{"formula": "cubic BiCs2I6In", "sg": "Fm-3m, No. 225", "xc": "HSE06", "volume [Å³/atom]": 50.6}
{"formula": "tetragonal AgHfMgTi", "sg": "P4mm, No. 99", "xc": "revTPSS", "reflectance at 589 nm [%]": 61.23, "refractive index at 589 nm": 3.000, "extinction coefficient at 589 nm": 3.867, "refractive index at 193 nm": 0.886, "extinction coefficient at 193 nm": 2.013}
{"formula": "rhombohedral GeRu4Si3", "sg": "R3, No. 146", "xc": "PBEsol+SOC", "remark": "doubtful: the gap is so narrow that the bands may be crossed or inverted", "calculated band gap [eV]": 0.10}
{"formula": "trigonal Al3Ba2InO8", "sg": "P3, No. 143", "case": "on the lattice of Ba2Al3GaO8", "xc": "HISS", "calculated band gap [eV]": 5.49}
{"formula": "In2Al2B3N7", "sg": "Imm2", "xc": "vdW-DF-C09", "calculated smallest direct gap [eV]": 1.715}
{"formula": "tetragonal As2CaO4", "sg": "I4/mmm, No. 139", "xc": "HSE06", "mean electron effective mass [m_e]": 0.28}
{"formula": "rhombohedral Ru4SbY3", "sg": "R-3m, No. 166", "xc": "PBEsol+DMFT", "largest lasting moment of a d shell in the paramagnet [μB]": 0.070, "largest instantaneous moment of a d shell [μB]": 1.443, "mass enhancement of the quasiparticles": 1.117}
{"formula": "tetragonal ILi4N", "sg": "P4/nmm, No. 129", "xc": "rev-vdW-DF2", "remark": "without LO-TO splitting", "highest zone-center phonon frequency [cm-1]": 712}